First-principles data

Sr2NiRh2 (Cmce) was studied in DFT-r2SCAN, where its elastic stiffness constant C11 equals 125 GPa, its elastic stiffness constant C12 equals 51.9 GPa, its elastic stiffness constant C13 equals 69.3 GPa, its elastic stiffness constant C22 equals 87.6 GPa, its elastic stiffness constant C23 equals 40.5 GPa and its elastic stiffness constant C33 equals 103 GPa.
NbVO4 (P21/c) was studied in r2SCAN+U, where its elastic stiffness constant C46 equals -9.3 GPa.
Within DFT-r2SCAN, Zr₃Ru₂Zn (P4/mmm) is found to have an elastic stiffness constant C11 of 291 GPa, an elastic stiffness constant C12 of 95.8 GPa, an elastic stiffness constant C13 of 111 GPa, an elastic stiffness constant C33 of 225 GPa, an elastic stiffness constant C44 of 70.8 GPa and an elastic stiffness constant C66 of 73.5 GPa.
Within DFT-r2SCAN, CeIr3B2 (P6/mmm) is found to have an elastic stiffness constant C11 of 450 GPa, an elastic stiffness constant C12 of 110 GPa, an elastic stiffness constant C13 of 221 GPa, an elastic stiffness constant C33 of 329 GPa and an elastic stiffness constant C44 of 144 GPa.
Within r2SCAN+rVV10, KF·2H₂O (Pmc2₁) is found to have an elastic stiffness constant C44 of 13.0 GPa, an elastic stiffness constant C55 of 4.7 GPa and an elastic stiffness constant C66 of 9.6 GPa.
Within DFT-r2SCAN, Gd₂CoAl₄Ge₂ (I4/mmm) is found to have an elastic stiffness constant C11 of 207 GPa, an elastic stiffness constant C12 of 52.1 GPa, an elastic stiffness constant C13 of 35.9 GPa, an elastic stiffness constant C33 of 210 GPa, an elastic stiffness constant C44 of 58.1 GPa and an elastic stiffness constant C66 of 80.5 GPa.
Within DFT-r2SCAN, BaNb2F12 (P1) is found to have an elastic stiffness constant C24 of 3.5 GPa, an elastic stiffness constant C25 of 3.0 GPa, an elastic stiffness constant C26 of 1.2 GPa, an elastic stiffness constant C34 of 2.2 GPa, an elastic stiffness constant C35 of 6.1 GPa and an elastic stiffness constant C36 of -2.8 GPa.
Within r2SCAN+rVV10, Pd₂Se₃ (Cmcm) is found to have an elastic stiffness constant C44 of 4.9 GPa, an elastic stiffness constant C55 of 38.7 GPa and an elastic stiffness constant C66 of 15.4 GPa.
ZrInSb (P4/nmm) was studied in r2SCAN+rVV10, where its elastic stiffness constant C11 equals 127 GPa, its elastic stiffness constant C12 equals 53.1 GPa, its elastic stiffness constant C13 equals 18.5 GPa, its elastic stiffness constant C33 equals 115 GPa, its elastic stiffness constant C44 equals 21.1 GPa and its elastic stiffness constant C66 equals 83.9 GPa.
PrZn₁₁ (I4₁/amd) was studied in DFT-r2SCAN, where its elastic stiffness constant C11 equals 175 GPa, its elastic stiffness constant C12 equals 57.2 GPa, its elastic stiffness constant C13 equals 48.9 GPa, its elastic stiffness constant C33 equals 187 GPa, its elastic stiffness constant C44 equals 54.2 GPa and its elastic stiffness constant C66 equals 56.0 GPa.
Within DFT-r2SCAN, Zn₂GaO₂N (Cmc2₁) is found to have an elastic stiffness constant C11 of 245 GPa, an elastic stiffness constant C12 of 126 GPa, an elastic stiffness constant C13 of 103 GPa, an elastic stiffness constant C22 of 252 GPa, an elastic stiffness constant C23 of 102 GPa and an elastic stiffness constant C33 of 281 GPa.
Within DFT-r2SCAN, fcc scandium trihydride is found to have an elastic stiffness constant C11 of 133 GPa, an elastic stiffness constant C12 of 108 GPa and an elastic stiffness constant C44 of 95.2 GPa.
Cs₂Sc₂ZrS₆ (C2/m) was studied in r2SCAN+rVV10, where its elastic stiffness constant C44 equals 19.0 GPa, its elastic stiffness constant C55 equals 17.8 GPa, its elastic stiffness constant C66 equals 33.4 GPa, its elastic stiffness constant C15 equals -7.6 GPa, its elastic stiffness constant C25 equals 8.3 GPa and its elastic stiffness constant C35 equals -0.1 GPa.
Within DFT-r2SCAN, TiNiAuAl (F-43m) is found to have an elastic stiffness constant C11 of 176 GPa, an elastic stiffness constant C12 of 160 GPa and an elastic stiffness constant C44 of 61.2 GPa.
Ba3BiZr2O9 (P-3m1) was studied in DFT-r2SCAN, where its elastic stiffness constant C11 equals 253 GPa, its elastic stiffness constant C12 equals 86.4 GPa, its elastic stiffness constant C13 equals 96.0 GPa, its elastic stiffness constant C33 equals 242 GPa, its elastic stiffness constant C44 equals 93.0 GPa and its elastic stiffness constant C14 equals -14.4 GPa.
Sr₂YAgS₄ (P2/m) was studied in DFT-r2SCAN, where its elastic stiffness constant C11 equals 108 GPa, its elastic stiffness constant C12 equals 37.9 GPa, its elastic stiffness constant C13 equals 43.4 GPa, its elastic stiffness constant C22 equals 109 GPa, its elastic stiffness constant C23 equals 41.5 GPa and its elastic stiffness constant C33 equals 92.7 GPa.
Within r2SCAN+rVV10, copper aluminum ditelluride (Pm) is found to have an elastic stiffness constant C44 of 4.7 GPa, an elastic stiffness constant C55 of 12.3 GPa, an elastic stiffness constant C66 of 0.8 GPa, an elastic stiffness constant C15 of 4.0 GPa, an elastic stiffness constant C25 of -0.4 GPa and an elastic stiffness constant C35 of -0.5 GPa.
Within DFT-r2SCAN, NaAlAs2O7 (P21/c) is found to have an elastic stiffness constant C11 of 140 GPa, an elastic stiffness constant C12 of 62.2 GPa, an elastic stiffness constant C13 of 54.9 GPa, an elastic stiffness constant C22 of 138 GPa, an elastic stiffness constant C23 of 75.6 GPa and an elastic stiffness constant C33 of 222 GPa.
Within DFT-r2SCAN, Y2Cu2Al3 (C2/m) is found to have an elastic stiffness constant C46 of -6.0 GPa.
Within DFT-r2SCAN, anatase-type ZrO2 (I41/amd) is found to have an elastic stiffness constant C11 of 333 GPa, an elastic stiffness constant C12 of 108 GPa, an elastic stiffness constant C13 of 143 GPa, an elastic stiffness constant C33 of 227 GPa, an elastic stiffness constant C44 of 18.8 GPa and an elastic stiffness constant C66 of 36.9 GPa.
C₁₄H₁₈Ag₂I₄N₂ (P1̄) was studied in r2SCAN+rVV10, where its elastic stiffness constant C44 equals 7.6 GPa, its elastic stiffness constant C55 equals 2.9 GPa, its elastic stiffness constant C66 equals 4.0 GPa, its elastic stiffness constant C14 equals 0.9 GPa, its elastic stiffness constant C15 equals 0.5 GPa and its elastic stiffness constant C16 equals -0.5 GPa.
Ti₂PdZn₂ (Cmmm) was studied in DFT-r2SCAN, where its elastic stiffness constant C44 equals 10.1 GPa, its elastic stiffness constant C55 equals 72.9 GPa and its elastic stiffness constant C66 equals 82.3 GPa.
La₅MnOs₃O₁₆ (P1̄) was studied in r2SCAN+U, where its elastic stiffness constant C11 equals 231 GPa, its elastic stiffness constant C12 equals 112 GPa, its elastic stiffness constant C13 equals 121 GPa, its elastic stiffness constant C22 equals 234 GPa, its elastic stiffness constant C23 equals 118 GPa and its elastic stiffness constant C33 equals 200 GPa.
Within DFT-r2SCAN, AgCu₂InS₄ (I4̄2m) is found to have an elastic stiffness constant C11 of 82.4 GPa, an elastic stiffness constant C12 of 71.4 GPa, an elastic stiffness constant C13 of 69.5 GPa, an elastic stiffness constant C33 of 89.0 GPa, an elastic stiffness constant C44 of 22.2 GPa and an elastic stiffness constant C66 of 30.0 GPa.